Calculated properties

amorphous B66Ba34 oxide was studied in r²SCAN+rVV10 (remark: a learned potential made the glass), where its average bond distance equals 2.211 angstrom and its energy of formation from the elements equals -2.83 eV/atom.

Within r²SCAN+rVV10, In<sub>12.4</sub>Zn<sub>10.8</sub>Sn<sub>10.4</sub>Al<sub>6.4</sub>O<sub>59.9</sub> glass (remark: a learned potential made the glass) is found to have a mass density (ρ) of 6.021 g/cm^3, an E-modulus of 114 GPa, an average cation coordination number of 5.19, an average bond distance of 2.045 angstrom and an energy of formation from the elements of -1.95 eV/atom.

amorphous Ge52Zn30Hf18 oxide was studied in r²SCAN with HSE06's shift (remark: a learned potential made the glass), where its computed optical band gap E<sub>g</sub> from the Tauc plot equals 4.13 eV and its optical constant n at 633 nm equals 1.874.

Within r²SCAN+rVV10, GeSeS glass (atomic ratio Ge:Se:S = 48:5:47) (remark: a learned potential made the glass) is found to have a mass density (ρ) of 3.714 g/cm^3, an E-modulus of 33.6 GPa, a mean number of nearest neighbours of 2.93, an average bond distance of 2.361 angstrom and an energy of formation from the elements of -0.179 eV/atom.

Hf<sub>31</sub>Ti<sub>2.3</sub>O<sub>66.7</sub> glass was studied in r2SCAN (remark: a learned potential made the glass), where its total dielectric constant (electronic + ionic) equals 19.7.

SiB<sub>1.097</sub>C<sub>0.516</sub>N<sub>0.613</sub> glass (2.394 g/cc) was studied in r2SCAN (remark: a learned potential made the glass), where its total dielectric constant (electronic + ionic) equals 12.5.

Within r2SCAN, glassy CoZrAl (atomic ratio Co:Zr:Al = 77:18:5) (remark: a learned potential made the glass) is found to have a mass density (ρ) of 8.071 g/cm^3, a mean number of nearest neighbours of 12.4, an average bond distance of 2.642 angstrom and an energy of formation from the elements of -0.0533 eV/atom.

La<sub>18.2</sub>Hf<sub>9.1</sub>Ta<sub>7.7</sub>O<sub>64.9</sub> glass was studied in r²SCAN+rVV10 (remark: a learned potential made the glass), where its mass density (ρ) equals 7.335 g/cm^3, its E-modulus equals 94.9 GPa, its average cation coordination number equals 6.48, its average bond distance equals 2.297 angstrom and its energy of formation from the elements equals -3.62 eV/atom.